r²SCAN+rVV10 gives a slab model of the tetragonal Hf₀.₅Zr₀.₅O₂ (101) surface (P42/nmc, free-standing, 3 cation layers) (indexed on a 3.6 × 3.6 × 5.2 Å cell, Hf and Zr in alternate planes, with 4 × (O replaced by 2 F) on each face per 45 Å² cell) (remark: not checked against measurements; the bare film is only metastable; it may have no barrier to the lower form; only metastable) an energy of the exchange reaction between the bare film and HF, evolving H₂O, per O replaced by 2 F (negative if exothermic) of -1.547 eV and an ionisation potential shift relative to the clean slab (measured from the bulk valence band maximum, averaged over the two faces) of 2.78 eV.
PBEsol on r²SCAN+rVV10 geometries predicts that a vacuum-separated ZrO₂ (010) slab containing 6 cation planes and constructed from the non-centrosymmetric orthorhombic structure (space group Pca2_1) (polar axis c, with 2 HF taken up on each face per 27 Å² cell) (remark: not checked against measurements; the bare film is only metastable) has a reaction energy per HF taken up by the bare film (negative if exothermic) of -2.139 eV.
one-shot HSE06 on r²SCAN+rVV10 orbitals and geometries gives a free-standing (111) film of 5 cation layers cut from cubic (Fm-3m) HfO2 (with 2 × (O replaced by 2 F) on each face per 44 Å² cell) (remark: not checked against measurements; the film left that phase as it relaxed, and what it became depends on the search; the bare film was held to its symmetry) an energy of the exchange reaction between the bare film and HF, evolving H₂O, per O replaced by 2 F (negative if exothermic) of -2.410 eV.